Computed values

Crystal & Space group & Functional & Sommerfeld coefficient [mJ/(mol K²)] \\
\hline
lithium hydride (Li₅H) & No. 166 & PBEsol with the coupling to phonons & 8.49 \\